Calculated properties

Crystal & Case & Method & Mean length of the stretching bonds [Å] & Cartesian force constant between the bond's two atoms (along the bond) [eV/Å²] \\
\hline
α-cristobalite SiO2(101) with 4.9 single silanols per nm² & band of the antisymmetric Si-O stretch of O bonded to two Si (one mode per cell) at the reacting site before the step O-SiMe3* + MgCp2 → O-Mg(C5H5)* + Si(C5H5)Me3 (earlier: SiMe3(NMe2) binds at O-H and loses NMe2 as HNMe2), 1.6 nm² cell & r²SCAN+rVV10 & 1.626 & 25.6 \\